r2SCAN+D3(BJ) run on orthorhombic BiSbTe3 [Pmn2_1, No. 31] finished: a-axis length = 4.293 Å, lattice parameter b = 13.06 Å, unit-cell edge length c = 12.24 Å, mass density = 6.902 g/cm^3, ⟨d_NN⟩ = 2.923 Å, mean interlayer distance = 6.531 Å
r²SCAN run on TiMoC [R3m], (11-20) surface, 6.0 Å film finished: near-Fermi-level density of states (DOS, window half-width ≈ 0.2 eV) = 0.819 states/eV per atom
BEEF-vdW run on monoclinic PdAu3Sn6 [P2_1/c, No. 14], (0 0 1) surface, 4.8 Å thick film finished: electron work function = 4.55 eV
PBEsol+DMFT run on triclinic Gd3CuO6 [P-1, No. 2], (1 1 0) surface, 11.8 Å thick film finished: maximum PM-phase persistent d-shell moment = 0.031 μB, largest instantaneous d-shell moment m_inst = 0.812 μB